DFT results

Formula & Symmetry & Case & expt. & Functional & Remark & Result \\
\hline
B2 GaCo & Pm-3m & (110) surface, 16.3 Å film & - & DFT-PBEsol & doubtful: it includes the strain energy of another functional's geometry & surface energy 1.75 J/m2 \\
SnPbS2 & P4/mmm & - & SnPbS2 (Pnma): optical gap 1.05 eV & WC & - & theoretical band gap 0.00 eV \\
TiMo₂Si₆ & C222, No. 21 & (001) surface plane, d_slab = 19.4 Å & - & DFT-PBE & doubtful: it includes the strain energy of another functional's geometry & surface energy 2.13 J/m2 \\
Si₆Sn₃GeC₂ & P3, No. 143 & - & - & DFT-PBEsol & doubtful & mean electron mass 0.35 m_e \\
NbReGe4 & C2/m & - & - & MACE-MPA-0 (machine-learned potential) & - & bulk modulus 147 GPa \\
Co₂NiSi₆ & C2/m, No. 12 & substitutional Pt on the Ni site, 1-in-4 replacement & - & DFT-PBE & - & density of states within about 0.4 eV of the Fermi level 0.252 states/eV per atom \\
LuGa₃ & - & (111)-oriented film, ~10 Å thick & - & LDA (VWN) & - & theoretical band gap 0.00 eV \\
B20 cobalt monogermanide & - & (001) surface plane, d_slab = 9.3 Å & - & LAK & - & work function 4.45 eV \\
LaCu₂Pt₃ & Cmmm, No. 65 & - & - & DFT-r2SCAN & - & volume 17.4 Å³/atom \\
Ag2As2S3TeSe2 & Cm & - & - & DFT-r2SCAN & doubtful: it includes the strain energy of another functional's geometry & energy of mixing from Ag2As2S3Te3 and Ag2As2S3Se3 in the Cm structure -0.992 meV/atom \\
epsilon-gallium telluride & - & free-standing 2D crystal, 1L & GaTe (C2/m): ionisation energy 4.95 eV & PBE+rVV10L & - & ionization energy 5.35 eV \\
WMoN₂ & P3m1, No. 156 & (11-20) surface plane, d_slab = 7.3 Å & - & DFT-PBE & - & work function 4.17 eV \\
LiCaGaAs2 & P3m1 & (11-20) surface, 4.2 Å film & - & DFT-PBEsol & - & mean distance to the nearest neighbour 2.510 Å; distance between the film's outermost nuclei 2.459 Å; shortest distance between two atoms 2.370 Å \\
TiCrTe₄ & C2/m, No. 12 & - & - & rev-vdW-DF2 & - & density of states within about 0.2 eV of the Fermi level 0.414 states/eV per atom; spin polarisation near the Fermi level 34.44 %; largest spin moment on one atom 2.660 μB \\
Li₂AgSb & Cmcm, No. 63 & substitutional Bi on the Sb site, 1-in-8 replacement & - & WC & doubtful: it includes the strain energy of another functional's geometry & substitution energy 0.34 eV \\
Zn₄TeSe₃ & P-43m, No. 215 & - & - & DFT-PBE & - & mean electron mass 0.08 m_e \\